First-principles data

Ga5Nd3O12 garnet by r²SCAN -> energy spacing of the two uppermost valence bands 0.00 eV
Cl6Mg2V in C2/m by r2SCAN+U+rVV10 shifted to the HSE06 gap -> long-wavelength refractive index 1.74, optical dielectric constant 3.04, n at 589 nm 1.77, optical birefringence (λ → ∞) 0.040, refractive-index anisotropy at 589 nm 0.044, Abbe number (ν_d) 50
C12H17NO5S in P-1 by r2SCAN+rVV10 -> ⟨V_Bader⟩(C) 9.1 Å³, ⟨V_Bader⟩(H) 5.7 Å³, ⟨V_Bader⟩(O) 16.8 Å³, ⟨V_Bader⟩(N) 13.7 Å³, ⟨V_Bader⟩(S) 6.9 Å³
Y3Mg3Rh2Ga in P-62m by r²SCAN -> ⟨V_Bader⟩(Y) 17.1 Å³, ⟨V_Bader⟩(Mg) 7.5 Å³, ⟨V_Bader⟩(Rh) 38.0 Å³, ⟨V_Bader⟩(Ga) 40.8 Å³